Computed values

the aqueous cleavage of the Si-O bond of SiF3-OB(OH)2 (a cluster model of borosilicate glass) by HF2⁻, 3 further explicit waters, etchant at 1 mol/L, associative path / ωB97M-V/SMD//B3LYP-D4 (remark: this method missed its lab check) / Gibbs free energy change from the separated reactants to the second intermediate, an adduct, at 25 °C -31.7 kJ/mol